First-principles data

According to WC, ordered Mg₀.₅Cd₀.₅Se in R3m, no. 160 has a calculated minimum direct energy gap of 1.207 eV. According to r²SCAN, zinc-blende GeC in F-43m has an orientation-averaged phonon thermal conductivity at 300 K of 277.4 W/mK and a Tr(κL)/3 at 300 K with zero isotopic mass variance of 1118 W/mK. According to HSE06+BSE, monoclinic HfO₂ (+2% biaxial strain in (010), no Poisson relaxation) has a refractive index n at 589 nm with electron-hole interaction of 2.220. As measured, HfO2 (monoclinic, P21/c) has a refractive index of 1.88 (film, at 630 nm, sputtered 120 min, 410 nm thick, spectrophotometry). At the rigid-ion Morse (force field) level, Ca2Ti2SnSiO10 in C2 (+0.75% biaxial strain in the (010) plane) shows a frequency of the lowest Γ-point optical mode (negative values denote imaginary frequencies) of -33.41 cm^-1. At the PBEsol level, NbW2S4 in C2/m shows a formation enthalpy of -0.76 eV per atom. At the DD-r2SCANH level, HfSnO4 in Cmmm (+1% biaxial strain in the (001) plane) shows a calculated minimum direct energy gap of 4.945 eV. At the LDA level, KRb₂Sc₃Te₆ in Cm, no. 8 shows a V/N of 31.4 Å³ per atom. According to HSE12s, Sc₂Ni₂Te in P-6m2, no. 187 (fixed Y₂Ni₂Te cell) has a magnetic moment of 0.28 μB per atom. At the HSE06 level, RhPtAl₂ in P4/mmm, no. 123 shows a V/N of 13.7 Å³ per atom. At the rVV10 level, BN in P-6m2, no. 187 (uniaxial ε_[1-100] = -4.5%, ε⊥ = 0) shows a strain energy of 53.19 meV per atom and a uniaxial stress σ (positive in tension) of -43.12 GPa. According to PBEsol, Li₂CaI₄ in Cmmm, no. 65 has an aggregate shear-wave velocity VS of 1.561 km s⁻¹ and a θD from the mean sound velocity of 163.4 K. According to HSE06, Sc3Pb in Pm-3m has a formation enthalpy of -0.28 eV per atom. At the r²SCAN level, ordered HgSi₀.₂₅Ge₀.₇₅Te in P3m1, no. 156 (under biaxial strain of -2.25% in the (0001) plane) (remark: without LO-TO splitting) shows a top zone-centre optical mode of 233 cm^-1. At the DD-RSH-CAM level, Mg3Zn3S2Te3Se in Cm shows a calculated bandgap of 2.90 eV. According to PET-OMat-S (machine-learned potential), CsKNaSb in P-3m1 (-4.5% uniaxial strain along [11-20], other dimensions held) (remark: without LO-TO splitting) has a top zone-centre optical mode of 164 cm^-1. At the r2SCAN+D3(BJ)-ATM level, KMgBiCl₆ in P312, no. 149 (remark: without LO-TO splitting) shows a top zone-centre optical mode of 282 cm^-1. At the MACE-MPA-0+D3(BJ) (machine-learned potential) level, MgSeO₄ in I-4, no. 82 shows a c44 of 1.30 GPa, a Poisson's ratio (Hill) of 0.343, a polycrystalline longitudinal sound velocity of 2.394 km s⁻¹, an aggregate shear-wave velocity VS of 1.171 km s⁻¹ and a θD from the mean sound velocity of 149.3 K. According to r2SCAN0, MgBeZn₂Se₄ in R3m, no. 160 (fixed MgBeZn₂S₄ cell) has a calculated bandgap of 4.09 eV. According to PBEsol, KTlCu4Nb2S8 in Pm (+2% biaxial strain in the (100) plane, other dimensions held) (remark: without LO-TO splitting) has a top zone-centre optical mode of 443 cm^-1. According to optB88-vdW, RbGeSbBr6 in P312 (remark: doubtful: it relaxed to a cell whose proportions differ from the given one's by over 8%) has a formation enthalpy of -1.16 eV per atom. According to PBEsol, Zn₃PI₃ in Pm, no. 6 has a calculated minimum direct energy gap of 1.950 eV. At the rVV10 level, VSnPtSe6 in Cm shows a density of electronic states g(E) within roughly 0.2 eV on either side of the Fermi level of 0.486 states/eV per atom, a spin polarisation of the electronic states near the Fermi level of 65.60 %, a VRH shear modulus G of 19.28 GPa, a Hill-averaged Young's modulus of 50.39 GPa, a largest atomic spin magnetic moment of 1.346 μ_B and a Poisson's ratio (Hill) of 0.307. According to HSE06, LaY4Cu in P4/mmm has a calculated bandgap of 0.00 eV. At the MACE-MPA-0 (machine-learned potential) level, Hf₄Cr in I4/m, no. 87 shows a formation enthalpy of 0.09 eV per atom. According to PBEsol, ordered K₀.₅Na₁.₅N₂Cl in Cm, no. 8 has a bulk modulus of 24 GPa. According to HSE12, Mg₃N₂ in P6₃/mmc, no. 194 has a calculated minimum direct energy gap of 2.956 eV. Measurements on Mg3N2 (anti-bixbyite, Ia-3) find a band gap of 2.8 eV. According to SOGGA, KAu₂PSe₄ in I222, no. 23 (at 1.5 GPa) has a V/N of 24.7 Å³ per atom. At the PBEsol level, ZrAuGa in F-43m (remark: without LO-TO splitting) shows a top zone-centre optical mode of 197 cm^-1. At the LDA level, PbSbO2F in P21/m (remark: doubtful) shows a directionally averaged hole effective mass (harmonic mean) of 1.618 mₑ. According to TPSS, AuBiTe₂ in R-3m, no. 166 (fixed InBiTe₂ cell) has a calculated bandgap of 0.00 eV. At the PET-OMAD-S+D3(BJ) (machine-learned potential) level, In3Ga2Al2P7 in R3m shows a frequency of the lowest Γ-point optical mode (negative values denote imaginary frequencies) of 32.89 cm^-1. At the PBEsol level, Na₄OBrI in I4mm, no. 107 shows a VRH shear modulus G of 12.85 GPa, a Hill-averaged Young's modulus of 32.75 GPa, a c11 of 49.49 GPa, a c12 of 13.31 GPa and a c13 of 12.94 GPa.